Computed values

Formula; Space group; measured; Method; Result
hexagonal MnNiP; P-62m, no. 189; -; r²SCAN; "density 6.79 g/cm³; energy above competing phases -55 meV/atom; cohesive energy 4.39 eV/atom; states at Fermi level 0.26 per eV per atom"
tetragonal BaIn4; I4/mmm, no. 139; -; r²SCAN+rVV10; "density 6.70 g/cm³; cohesive energy 3.08 eV/atom; states at Fermi level 0.182 per eV per atom"
monoclinic Ga4GeS4; Cc, no. 9; -; r²SCAN+rVV10; "density 3.99 g/cm³; energy above competing phases 30 meV/atom; cohesive energy 3.82 eV/atom"
triclinic Bi4AlB11S24; P1, no. 1; -; r²SCAN+rVV10; "density 3.33 g/cm³; energy above competing phases 47 meV/atom; cohesive energy 4.40 eV/atom"
cubic cobalt ditelluride (CoTe2); Pa-3, no. 205; CoTe2 (marcasite, Pnnm): density 8 g/cm³ (from X-ray cell), cohesive energy 3.1 eV per atom (atomization enthalpy at 298 K, emf cell); r²SCAN; "density 8.05 g/cm³; cohesive energy 3.23 eV/atom; states at Fermi level 0.268 per eV per atom"
La3S4; I-43d; density 5.44 g/cm³ (x-ray), cohesive energy 971.2 kcal/mol, or 6.016 eV per atom; r²SCAN; "density 5.39 g/cm³; energy above competing phases 25 meV/atom; cohesive energy 5.84 eV/atom; states at Fermi level 0.94 per eV per atom"
rhombohedral samarium oxide chloride (SmOCl); R-3m, no. 166; -; r²SCAN+rVV10; "density 5.47 g/cm³; energy above competing phases 64 meV/atom"
KHgAsO4; Fdd2; -; r²SCAN; "density 5.91 g/cm³; energy above competing phases -1 meV/atom; cohesive energy 3.54 eV/atom"
tetragonal RhIr8Pt; P4/m, no. 83; -; r²SCAN; "density 21.39 g/cm³; energy above competing phases 27 meV/atom; cohesive energy 6.80 eV/atom; states at Fermi level 1.02 per eV per atom"
orthorhombic NaB2AsO6; Fdd2, no. 43; -; r²SCAN; "density 3.35 g/cm³; energy above competing phases 101 meV/atom; cohesive energy 5.35 eV/atom"
rhombohedral Pt2TeSe; R3m, no. 160; -; r²SCAN+rVV10; "density 11.67 g/cm³; energy above competing phases 53 meV/atom; cohesive energy 4.69 eV/atom; states at Fermi level 0.48 per eV per atom"
cubic Tc2FeGe; Fm-3m, no. 225; -; GGA-PBE; "density 9.90 g/cm³; energy above competing phases 23 meV/atom; cohesive energy 5.68 eV/atom; states at Fermi level 0.66 per eV per atom"
cubic PMW (Pb2MgWO6); Fm-3m, no. 225; Pb2MgWO6 (C2221): density 9190 kg/m³; r²SCAN; "density 9.42 g/cm³; energy above competing phases 16 meV/atom; cohesive energy 5.32 eV/atom"
cubic Ho3InAs4; Pm-3m, no. 221; -; r²SCAN; "density 7.82 g/cm³; energy above competing phases 127 meV/atom; states at Fermi level 0.19 per eV per atom"
tetragonal Ba3Sc2O5Cl2; I4/mmm, no. 139; -; r²SCAN+rVV10; "density 5.03 g/cm³; energy above competing phases -21 meV/atom; cohesive energy 6.12 eV/atom"
monoclinic Ca2TiO4; P2_1/c, no. 14; -; r²SCAN; "density 3.67 g/cm³; energy above competing phases 24 meV/atom; cohesive energy 6.25 eV/atom"
YCl3; P63/m; YCl3 (C2/m): density 2.67 g/cm³, cohesive energy 4.64 eV per atom (heats of formation); r²SCAN+rVV10; "density 3.45 g/cm³; cohesive energy 4.77 eV/atom"
rhombohedral YInGe2Te6; R3, no. 146; -; r²SCAN+rVV10; "density 5.64 g/cm³; cohesive energy 3.57 eV/atom"
CdCrO4; Pmn21; CdCrO4 (Cmcm): density 4.42 g/cm³; r²SCAN+rVV10; "density 4.81 g/cm³; cohesive energy 4.45 eV/atom"
rocksalt tin monoarsenide; -; -; r²SCAN; "density 6.77 g/cm³; energy above competing phases 29 meV/atom; cohesive energy 3.11 eV/atom; states at Fermi level 0.31 per eV per atom"
ScZr2Se3; P-3m1; -; r²SCAN; "density 6.28 g/cm³; energy above competing phases 270 meV/atom; cohesive energy 5.21 eV/atom; states at Fermi level 0.74 per eV per atom"
monoclinic Pb3(CN2)S2; C2/m, no. 12; -; r²SCAN+rVV10; "density 6.98 g/cm³; energy above competing phases 57 meV/atom; cohesive energy 4.39 eV/atom"
orthorhombic tungsten(VI) dioxydiiodide (WO2I2); Imm2, no. 44; WO2I2 (monoclinic): density 6.39 g/cm³ (298 K); r²SCAN+rVV10; "density 6.36 g/cm³; energy above competing phases -27 meV/atom; cohesive energy 4.75 eV/atom"
orthorhombic Sc3RuC4; Immm, no. 71; -; r²SCAN; "density 5.12 g/cm³; energy above competing phases -93 meV/atom; cohesive energy 6.69 eV/atom; states at Fermi level 0.32 per eV per atom"